Simulation summary

Q: What does PBE0 give for LuAlO₃ (space group #161)?
A: The calculated widest band gap in the vicinity of the Fermi level is 7.718 eV and the calculated energy gap between occupied and unoccupied states is 7.718 eV.

Task: estimate the SevenNet-l3i5+D3(BJ) (machine-learned potential) result for a two-dimensional crystal of 3R-MoSSe (space group #160) (thickness of 4 layers).
Answer: energy of cleavage 0.55 J/m2

Q: What does DFT-PBE give for MgC₄H₄O₄ (space group #5)?
A: The calculated widest band gap in the vicinity of the Fermi level is 5.255 eV and the calculated energy gap between occupied and unoccupied states is 5.255 eV.

Task: estimate the PBE+D3(BJ) result for a Bi-for-Se substitution in Ga₄Te₃Se (space group #156) (sublattice concentration 1/4).
Answer: calculated energy gap between occupied and unoccupied states 0.000 eV